DFT results

bare Si(100), with buckled dimers (p(2×2)), surface Si atom (bonded to 3 Si, and to Cl of the adsorbate; 0.3 Å below the adsorbate-free surface's top heavy atom; one of 2 alike) beside reacted PCl3 (split into P (on Si) and 3 × Cl (on Si)), coverage 0.85 per nm²
functional: r²SCAN+rVV10
remark: other products may be lower
shortest bond length Si-Si: 2.36 Å
longest bond length Si-Si: 2.42 Å
bond length Si-Cl (to the adsorbate): 2.07 Å